First-principles data

compound; case; theory; length of the shortest bond between Y and a carboxyl O of the ligand [Å]; largest distance from Y to a coordinated carboxyl O atom [Å]; shortest Y–Ow bond distance [Å]; largest Y–Ow bond distance [Å]
[Y(C2O4)2(H2O)4]- in aqueous media; "dodecahedral, singlet, ligand bound by 4 carboxyl O; ligand, in any protonation state: oxalate"; B3LYP-D4/C-PCM with no outer waters; 2.315; 2.345; 2.438; 2.461